First-principles data

Task: estimate the revPBE result for Bi₂CaMg₂ in #164.
Answer: formation energy -0.55 eV/atom

Q: What does PBE+D3 give for strontium diazide in #70?
A: The formation energy is -0.24 eV/atom.
In the lab, Sr(N3)2 (Fddd) shows a formation enthalpy of 8.8 kJ/mol, or 0.013 eV/atom (298 K).